Computed values

hybrid DFT (HSE06) predicts that a vacant O site neighboring an interstitial H atom (Va_O–Hᵢ) in zircon-type hafnium silicate (most stable geometry for each charge state) (remark: not checked against measurements) has a relaxation volume of the defect with charge -2, electron chemical potential at the VBM of 2.3 Å3 and an Ω_rel for q = -2 with EF at the conduction-band minimum of -5.6 Å3.